Within rev-vdW-DF2//r2SCAN+rVV10, CO adsorbed at the a-Si3N4 surface with 4.3 nm⁻² F and 4.3 nm⁻² NH (associative (non-dissociative) adsorption at 0.86 nm⁻²) (remark: not checked against measurements; one small patch, and a learned potential made the glass; the surface is metastable, as it has a lower form; at best metastable, as a reacted form is lower in r2SCAN+rVV10) is found to have an E_ads (negative for stable adsorption) of -0.23 eV.